First-principles data

rev-vdW-DF2 gives the reaction Ru(dmpd)2* → Ru(dmpd)* + dmpd* on Ru(0001) precovered with 7.5 O per nm² (1.59 nm² cell, dmpd: 2,4-dimethylpentadienyl) (remark: the barrier may be far too high, as the path may not begin at the reactant's lowest pose; DFT didn't follow the whole path; the saddle is mainly another motion than the bond's breaking) a Ru-C distance in the transition state (breaking bond) of 2.23 Å, a magnitude of the transition state's imaginary frequency (rigid slab) of 98 cm-1, a net Bader charge on the adsorbate in the transition state of 0.45 e and a zero-point correction to the forward barrier of -0.19 eV.